DFT results

| formula | space group | case | theory | remark | result |
|---|---|---|---|---|---|
| InGaNSb | P21/m | - | DFT-PBEsol | - | mean density of states in a window of roughly ±0.2 eV centred on E_F 0.258 states/eV per atom |
| V4NiPd | Cmmm | - | DFT-HSE06 | - | mean density of states in a window of roughly ±0.2 eV centred on E_F 0.653 states/eV per atom |
| TaCrC | P3m1, trigonal | - | WC | - | mean density of states in a window of roughly ±0.2 eV centred on E_F 0.445 states/eV per atom; avg. Fermi velocity v_F 3.861 10⁵ m/s |
| VNbC2 | P-6m2, hexagonal | - | rMS-RPBEl | - | mean density of states in a window of roughly ±0.2 eV centred on E_F 0.582 states/eV per atom; avg. Fermi velocity v_F 4.445 10⁵ m/s |
| Ti6SiAs | Pm-3, cubic | - | LAK | - | mean density of states in a window of roughly ±0.2 eV centred on E_F 1.416 states/eV per atom |
| NbRuCu | P63/mmc | on the lattice of NbRuIr | DFT-PBEsol | - | mean density of states in a window of roughly ±0.2 eV centred on E_F 0.854 states/eV per atom; directionally averaged bare plasma frequency 3.263 eV; free-carrier plasma energy in the ab plane 3.153 eV; c-axis unscreened plasma energy 3.470 eV; bulk resistivity × MFP, directional mean 14.79 10⁻¹⁶ Ω m²; product of resistivity and electron mean free path in the ab plane 16.40 10⁻¹⁶ Ω m² |
| V3W | Cmcm, orthorhombic | - | MS-B86bl | - | mean density of states in a window of roughly ±0.2 eV centred on E_F 1.337 states/eV per atom |
| MoIr5Al4 | P4/mmm, tetragonal | - | BEEF-vdW | - | mean density of states in a window of roughly ±0.2 eV centred on E_F 0.354 states/eV per atom |
| ordered Mo0.25W0.75N | Amm2, orthorhombic | - | vdW-DF-cx | - | mean density of states in a window of roughly ±0.2 eV centred on E_F 0.501 states/eV per atom |
| ZrNbRuC | P-6m2, hexagonal | - | r2SCAN+SOC | - | mean density of states in a window of roughly ±0.2 eV centred on E_F 0.584 states/eV per atom |
| LiSmS2 | R-3m | - | DFT-PBEsol | - | mean density of states in a window of roughly ±0.2 eV centred on E_F 2.211 states/eV per atom; avg. Fermi velocity v_F 0.549 10⁵ m/s; spin polarisation near the Fermi level 100 %; largest local magnetic moment (spin contribution) 5.215 μB |
| TiRuPdPt | Pmmm, orthorhombic | - | AM05 | - | mean density of states in a window of roughly ±0.2 eV centred on E_F 0.835 states/eV per atom; avg. Fermi velocity v_F 3.630 10⁵ m/s |
| LaAgInGa2 | Imm2 | - | DFT-HSE06 | - | mean density of states in a window of roughly ±0.2 eV centred on E_F 0.200 states/eV per atom |
| YPdZnGe2 | I-4m2, tetragonal | - | DFT-r2SCAN | - | mean density of states in a window of roughly ±0.2 eV centred on E_F 0.197 states/eV per atom; directionally averaged bare plasma frequency 4.334 eV; free-carrier plasma energy in the ab plane 4.545 eV; c-axis unscreened plasma energy 3.878 eV; bulk resistivity × MFP, directional mean 21.75 10⁻¹⁶ Ω m²; product of resistivity and electron mean free path in the ab plane 20.71 10⁻¹⁶ Ω m² |
| Lu2Mg | P63/mmc | - | optB88-vdW | - | mean density of states in a window of roughly ±0.2 eV centred on E_F 1.195 states/eV per atom |
| Mg3TiPd4 | P4/mmm, tetragonal | - | DFT-PBEsol | doubtful | mean density of states in a window of roughly ±0.2 eV centred on E_F 0.594 states/eV per atom |
| In3GaNAs3 | P3m1, trigonal | - | MS-B86bl | - | mean density of states in a window of roughly ±0.2 eV centred on E_F 0.095 states/eV per atom |
| delta-Al3Ni2 | - | - | DFT-HSE06 | - | mean density of states in a window of roughly ±0.2 eV centred on E_F 0.205 states/eV per atom |
| ordered Sc3Si0.5Ge0.5C | Fm-3m, cubic | - | SCAN | - | mean density of states in a window of roughly ±0.2 eV centred on E_F 0.452 states/eV per atom |
| WNbGe2 | P-6m2, hexagonal | - | DFT-PBEsol | - | mean density of states in a window of roughly ±0.2 eV centred on E_F 0.542 states/eV per atom; avg. Fermi velocity v_F 4.230 10⁵ m/s; G_Hill 54.44 GPa; E_VRH 148.9 GPa; C11 196.7 GPa; C12 159.4 GPa |
| W2IrRh | Cmmm, orthorhombic | - | HISS | - | mean density of states in a window of roughly ±0.2 eV centred on E_F 0.348 states/eV per atom |
| Ru | R-3m, rhombohedral | - | rMGGAC | - | mean density of states in a window of roughly ±0.2 eV centred on E_F 0.873 states/eV per atom; avg. Fermi velocity v_F 5.477 10⁵ m/s |
| Zr2CS MAX phase | - | (10-10) plane strained biaxially by -3% | DFT-PBEsol | - | mean density of states in a window of roughly ±0.2 eV centred on E_F 0.176 states/eV per atom; E_strain 32.59 meV atom⁻¹; direction-averaged in-plane stress σ_ip (positive for tension) -11.85 GPa |
| MoBiAs | C2/m, monoclinic | - | DFT-PBEsol | - | mean density of states in a window of roughly ±0.2 eV centred on E_F 0.649 states/eV per atom; G_Hill 23.95 GPa; E_VRH 63.51 GPa; Hill-averaged Poisson ratio 0.326; speed of sound (longitudinal, polycrystalline) 3.115 km/s; polycrystalline transverse sound velocity 1.582 km/s |